{"compound": "F_O in a-InGaZnO4", "system": "at an O site originally bonded to Ga at 1.83 Å, Zn at 1.93 Å, Zn at 1.96 Å", "method": "HISS", "remark": "a learned potential made the glass; not checked against measurements; one site in one model; includes a lasting rearrangement of the glass", "Fermi level, counted upwards from the conduction band minimum, at which the ion takes two electrons and parts into a neutral O vacancy and a distant ion (charge +1) [eV]": 0.42}